Simulation summary

Formula, System, Theory, Remark, Initial-state O 1s core-level binding energy shift relative to the O average in the defect-free film [eV], Initial-state chemical shift of the O 1s XPS binding energy from the same atom's defect-free value [eV]
amorphous InGaZnO4 of low density (5.53 g/cm³), "O atom (bonded to 1 Ga and 3 Zn; 3.75 Å from the defect) at interstitial H (charge -1; as a hydroxyl; nearest metals Ga at 2.4 Å, Zn at 2.5 Å, In at 3.1 Å, Ga at 3.4 Å and Zn at 3.6 Å)", r2SCAN, "not checked against measurements; a learned potential made the glass; metals trap two of the electrons, and in HSE06 such forms are almost never as stable as charge +1; includes a lasting rearrangement of the glass; without the cell's charged background, about 0.2 eV higher per unit of positive charge; with the core hole its sign may differ", 0.07, -0.08